Computed values

rhombohedral Ta₃Nb₄Co₆ intermetallic (R3̄m), (101̄1) slab, 4.2 Å thick by DFT-r2SCAN → magnetic moment 0.57 μB per atom
cubic USb (uranium monoantimonide) (Fm3̄m), (001) slab, 18.3 Å thick by DFT (LDA) → magnetic moment 1.27 μB per atom